Computed values

PdRh3 (P4/mmm)
functional: LDA
density of states within about 0.2 eV of the Fermi level: 1.458 states/eV per atom
mean Fermi velocity: 3.539 10⁵ m/s

Au3 Rh1 Ta4 (No. 139)
functional: WC
density of states within about 0.2 eV of the Fermi level: 0.604 states/eV per atom

Ag1 Ge1 La1 Sr1 (No. 216)
functional: AM05
remark: doubtful
density of states within about 0.2 eV of the Fermi level: 0.422 states/eV per atom
mean Fermi velocity: 3.348 10⁵ m/s

Hf2 Te6 Ti1 (No. 164)
functional: HSE12s+SOC
density of states within about 0.2 eV of the Fermi level: 0.218 states/eV per atom

BaLiSi (P63/mmc)
functional: BLYP
density of states within about 0.2 eV of the Fermi level: 1.557 states/eV per atom

Sc2TiZnC (P4/mmm)
functional: HSE06
density of states within about 0.2 eV of the Fermi level: 0.477 states/eV per atom
shear modulus (Hill average): 96.27 GPa
Young's modulus (Hill average): 227.1 GPa
elastic constant C11: 252.0 GPa
elastic constant C12: 26.66 GPa
elastic constant C13: 60.45 GPa

TiTaMoIr (F-43m)
functional: HSE06
density of states within about 0.2 eV of the Fermi level: 0.173 states/eV per atom
mean Fermi velocity: 4.656 10⁵ m/s

Au1 Cu1 Mg2 (No. 123), on the lattice of Mg2AuAg
functional: PBEsol
density of states within about 0.2 eV of the Fermi level: 0.305 states/eV per atom
mean Fermi velocity: 11.03 10⁵ m/s
Drude plasma energy (mean over directions): 8.030 eV
Drude plasma energy (in the basal plane): 8.059 eV
Drude plasma energy (along c): 7.970 eV
resistivity times mean free path, ρλ (mean over directions): 9.343 10⁻¹⁶ Ω m²

ScPt3Al2 (P4/mmm), on the lattice of ScIr3Al2
functional: r2SCAN
density of states within about 0.2 eV of the Fermi level: 0.370 states/eV per atom
Drude plasma energy (mean over directions): 6.807 eV
Drude plasma energy (in the basal plane): 7.498 eV
Drude plasma energy (along c): 5.152 eV
resistivity times mean free path, ρλ (mean over directions): 9.350 10⁻¹⁶ Ω m²
resistivity times mean free path, ρλ (in the basal plane): 7.564 10⁻¹⁶ Ω m²

Ru2CuAl3 (Cmmm)
functional: HSE06
density of states within about 0.2 eV of the Fermi level: 0.207 states/eV per atom
shear modulus (Hill average): 116.8 GPa
Young's modulus (Hill average): 290.8 GPa
Poisson's ratio (Hill average): 0.245
longitudinal speed of sound in a polycrystal: 6.864 km/s
transverse speed of sound in a polycrystal: 3.988 km/s

Mo2 Ta1 (No. 67)
functional: HSE06
density of states within about 0.2 eV of the Fermi level: 0.463 states/eV per atom

1T-TiSe2 (No. 164)
functional: rMS-RPBEl
density of states within about 0.2 eV of the Fermi level: 0.243 states/eV per atom
mean Fermi velocity: 3.392 10⁵ m/s